crystal & case & functional & remark & overall reaction energy, separated reactants to separated products [eV] \\
\hline
aminated monoclinic HfO2(001) with 3.8 × 10¹⁴ cm⁻² bridging NH2 and 3.8 × 10¹⁴ cm⁻² bridging OH & reaction [C6H5N]H* + HfCl4 → [C6H5N]HfCl3* + HCl at a full inhibitor layer of aniline (bound by aniline + NH2* → C6H6N* + NH3; 3.8 per nm²), less one molecule per cell,, 1.06 nm² cell & HSE06-D3(BJ)//r²SCAN+rVV10 & not checked against measurements; the slab has a lower form & -0.65 \\